Simulation summary

* O interstitial in amorphous InGaZnO₄ (cooling rate 270 K/ps), at a site where it rests at charge 0 as a peroxide ion, with O bonded to Ga at 2.05 Å, and O bonded to Zn at 1.98 Å, In at 2.28 Å, In at 2.29 Å: hybrid DFT (HSE06) (remark: a learned potential made the glass; not checked against measurements, and a related check on crystals missed; one site in one model; includes a lasting rearrangement of the glass) (-2/0) level relative to the valence band maximum 1.32 eV
* 2H-tungsten diselenide, In_{W}: DD-RSH-CAM (remark: this method missed its lab check) acceptor ionization energy (-1/0) 0.62 eV, (-1/0) level's depth below the conduction band minimum 0.89 eV, (-2/-1) level relative to the valence band maximum 1.14 eV, (-2/-1) level's depth below the conduction band minimum 0.37 eV
* ceria (CeO₂) [Fm3̄m], Cuᵢ: DD-RSH-CAM (remark: a lower state may be missing; less sure for a partly filled d or f shell; r2SCAN misplaces the host's 4f levels; this method missed its lab check) (+1/+2) level relative to the valence band maximum 2.62 eV, (+1/+2) level's depth below the conduction band minimum 2.52 eV
* α-quartz SiO2 [P3221], P on O's site, in its lowest form at each charge: DD-r2SCAN (remark: the spin is unsure; not checked against measurements) (0/+1) level relative to the valence band maximum 3.99 eV, pressure coefficient of the energy separation from the VBM up to the (+1/0) level 30 meV/GPa, pressure coefficient of the depth of the (+1/0) charge transition level below the conduction band edge 99 meV/GPa
* V_Mo substitution paired with a neighbouring Se vacancy in unsupported monolayer 2H-MoSe₂: r2SCAN+rVV10 with spin–orbit coupling (remark: such values missed their lab check) (-2/-1) level relative to the valence band maximum 2.00 eV, (-2/-1) level's depth below the conduction band minimum -0.54 eV, position of the -1/-2 defect transition level relative to E_vac -3.48 eV
* alpha-quartz GeO2 [P3121], B on Ge's site: DD-RSH-CAM (remark: the host's gap may be too wide; this method missed its lab check) acceptor ionization energy (-1/0) 4.26 eV, (-1/0) level's depth below the conduction band minimum 4.40 eV
* 1T-hafnium disulfide, Taᵢ: G₀W₀@r2SCAN + r2SCAN+rVV10 relaxation energies (remark: a lower state may be missing; spin-orbit coupling matters here, and is left out; less sure for a partly filled d or f shell; not converged with the cell's size; not checked against measurements) (+2/+3) level relative to the valence band maximum 1.24 eV
* monoclinic hafnium oxide [P2₁/c], Br_{O}, at the O site with 3 Hf neighbors (average distance 2.08 Å), spin moment 0 μB in the +1 charge state and 1 μB in the 0 charge state: HISS (remark: this method missed its lab check) (0/+1) level relative to the valence band maximum 5.97 eV, donor ionization energy (0/+1) 0.60 eV
* rhombohedral aluminum fluoride, Mo_{Al}: DD-RSH-CAM (remark: less sure for a partly filled d or f shell; the host's gap may be too wide) (+1/+2) level relative to the valence band maximum 4.47 eV, (+1/+2) level's depth below the conduction band minimum 11.04 eV, (0/+1) level relative to the valence band maximum 7.14 eV, donor ionization energy (0/+1) 8.38 eV, acceptor ionization energy (-1/0) 12.90 eV, (-1/0) level's depth below the conduction band minimum 2.62 eV
* a-C:H (36% H) containing one added Ca atom, mean of per-cell minimum-energy sites: DFT (r2SCAN) (remark: not checked against measurements; the glass is a bond-switching model; charge or spin leaves the guest in some cells; an electronic state is unsure) (0/+1) level relative to the valence band maximum 1.47 eV
* wurtzite cadmium selenide, B_{Cd}: DD-RSH-CAM + a hydrogenic model with r2SCAN's band mass (remark: spin-orbit coupling matters here, and is left out; this method missed its lab check) (0/+1) level relative to the valence band maximum 2.09 eV, donor ionization energy (0/+1) 0.02 eV
* α-calcium fluoride, Mg_{Ca}: DD-RSH-CAM (remark: the carriers may be the host's own; the host's gap may be too wide) (-2/0) level relative to the valence band maximum 12.04 eV, (-2/0) level's depth below the conduction band minimum 1.31 eV